At the PBE level, a sheet of BiSc3Se2Te4 shows a mean distance to the nearest neighbour of 2.839 Å, a height between the outermost atoms of 6.917 Å, a lattice constant a of 4.087 Å, a lattice constant b of 7.190 Å and a mean distance from the Sc site to its 6 nearest neighbours of 2.877 Å.
According to PBEsol, a sheet of MoSeTe has a mean distance to the nearest neighbour of 2.596 Å, a height between the outermost atoms of 3.605 Å, a lattice constant a of 3.319 Å and a mean distance from the Mo site to its 6 nearest neighbours of 2.633 Å.
According to PBEsol, Mo7RuN8 [P-3m1] (-1.5% biaxial strain in the (0001) plane, other dimensions held) has a mean distance to the nearest neighbour of 2.118 Å, a shortest distance from Ru to its first shell of neighbours of 2.182 Å and a longest distance from Ru to its first shell of neighbours of 2.182 Å.
At the PBEsol level, pseudobrookite MgTi$_{2}$O$_{5}$ (applied [010]–[001] shear of +6.75%) shows a mean distance to the nearest neighbour of 1.877 Å, a shortest distance from O to its first shell of neighbours of 1.801 Å and a longest distance from O to its first shell of neighbours of 2.292 Å.
According to PBEsol, C1 N1 Zr2 [R-3m, #166] (same cell size and shape as Zr$_{2}$NO) has a mean distance to the nearest neighbour of 2.276 Å and a mean distance from the C site to its 6 nearest neighbours of 2.274 Å.
According to PBEsol, Cd1 F3 Ge1 H3 [Pmmm, #47] (same cell size and shape as CdSnH$_{3}$F$_{3}$) has a mean distance to the nearest neighbour of 1.895 Å and a mean distance from the Ge site to its 6 nearest neighbours of 1.911 Å.
According to PBEsol, a two-dimensional crystal of S1 Se1 Sn2 (same cell size and shape as Ge$_{2}$SSe) has a mean distance to the nearest neighbour of 2.652 Å, a height between the outermost atoms of 3.301 Å and a mean distance from the Sn site to its first shell of neighbours of 2.778 Å.
According to PBE, Br1 Cl1 Li1 Na1 [R3m, #160] ((0001) biaxial strain, ε$_{∥}$ = +3%, ε$_{⊥}$ = 0) has a mean distance to the nearest neighbour of 2.805 Å, a shortest distance from Cl to its first shell of neighbours of 2.782 Å and a longest distance from Cl to its first shell of neighbours of 2.860 Å.
According to PBE, the cobalt palladium boride CoPd$_{3}$B$_{2}$ [Fmm2, #42] (same cell size and shape as CoNi$_{3}$B$_{2}$) has a mean distance to the nearest neighbour of 2.112 Å and a mean distance from the Pd site to its 15 nearest neighbours of 2.468 Å.
At the PBEsol level, the tantalum ruthenium nitride TaRuN$_{2}$ [P6$_{3}$/mmc, #194] (same cell size and shape as MoRuN$_{2}$) shows a mean distance to the nearest neighbour of 2.147 Å and a mean distance from the Ta site to its 6 nearest neighbours of 2.145 Å.
According to PBE, Al2 Cd1 Hg1 In2 O8 [Pm, #6] ((001) biaxial strain, ε$_{∥}$ = -2.4%, ε$_{⊥}$ = 0) has a mean distance to the nearest neighbour of 1.994 Å, a shortest distance from In to its first shell of neighbours of 2.147 Å and a longest distance from In to its first shell of neighbours of 2.214 Å.
At the PBE level, Sn5SSeTe3 [I4mm] (+3% biaxial strain in the (110) plane, other dimensions held) shows a mean distance to the nearest neighbour of 2.909 Å, a shortest distance from Se to its first shell of neighbours of 2.781 Å and a longest distance from Se to its first shell of neighbours of 3.550 Å.
At the PBE level, the lutetium selenide LuSe [Fm-3m, #225] (same cell size and shape as LuS) shows a mean distance to the nearest neighbour of 2.689 Å and a mean distance from the Se site to its 6 nearest neighbours of 2.689 Å.
According to PBEsol, the scandium gallium aluminum nitride Sc$_{2}$GaAl$_{3}$N$_{6}$ [Cm, #8] (under uniaxial strain of +2% in the [001] direction, other dimensions fixed) has a mean distance to the nearest neighbour of 1.936 Å, a shortest distance from Al to its first shell of neighbours of 1.866 Å and a longest distance from Al to its first shell of neighbours of 1.998 Å.
According to LDA, the scandium aluminum nitride ScAl$_{3}$N$_{4}$ [P-43m, #215] (same cell size and shape as GaAl$_{3}$N$_{4}$) has a mean distance to the nearest neighbour of 1.874 Å and a mean distance from the Sc site to its 4 nearest neighbours of 1.991 Å.
According to PBEsol, the Co-Cu-Al compound Co$_{2}$Cu$_{3}$Al$_{2}$ [R3m, #160] ((0001) biaxial strain, ε$_{∥}$ = +1%, ε$_{⊥}$ = 0) has a mean distance to the nearest neighbour of 2.512 Å, a shortest distance from Co to its first shell of neighbours of 2.433 Å and a longest distance from Co to its first shell of neighbours of 2.636 Å.